Computed values

With rev-vdW-DF2, we obtain for the reaction Mo(PhEt)2* → Mo(PhEt)* + PhEt* on Mo(321) precovered with 0.6 PhEt per nm² (1.67 nm² cell, PhEt: ethylbenzene) a TS Mo···C distance (bond cleavage) of 3.23 Å, a modulus of the imaginary harmonic frequency of the transition structure on a rigid slab of 67 cm⁻¹, a net Bader charge of the adsorbate at the transition state of -1.53 e and a zero-point energy correction to the forward activation energy of 0.00 eV.
Calculations on the band of the Hf-F stretch of F bonded to Hf and Mo (mixed with the Mo-F stretch of F bonded to Hf and Mo; the 2nd highest in wavenumber of 3 such; one mode per cell) at the reacting site after the step MoF6 → MoF5* + F* on bare (-111) surface of monoclinic HfO2 (supercell cross-section 1.3 nm²) with r2SCAN+rVV10 (remark: not checked against measurements; other bonds also changed, which the equation doesn't show; the product may have lower forms) yield an IR band intensity per simulation cell (electric field along the surface normal) of 12 km/mol.
With DFT-HSE06, we obtain for F on O's site next to interstitial H in MgO (Fm-3m) (charge +1, spin 1/2, about C3v symmetry, nucleus: H with 4 Mg at 1.89 to 2.00 Å, 3 O at 1.92 to 1.93 Å and 1 F at 1.98 Å, part of the defect and with the most spin) (remark: this charge is never the stable one) an eigenvalue of A(¹H) closest to zero of 1140 MHz, a ¹H principal hyperfine coupling constant (intermediate in magnitude) of 1140 MHz and a ¹H HFC Azz (principal value of largest magnitude) of 1142 MHz.
Calculations on the band of the umbrella of CH3 bonded to C (2 modes per cell) at the reacting site after the step O-SiMe3* + AlMe2(OiPr) → O-AlMe(OiPr)* + SiMe4 (earlier: SiMe3(NMe2) binds at O-H and loses NMe2 as HNMe2) on α-cristobalite SiO2(101) surface with 4.9 single silanol groups per nm² (supercell cross-section 1.6 nm²) with DFT-PBEsol (remark: not checked against measurements; the product may have lower forms) yield an IR band intensity per simulation cell (electric field along the surface normal) of 16 km/mol.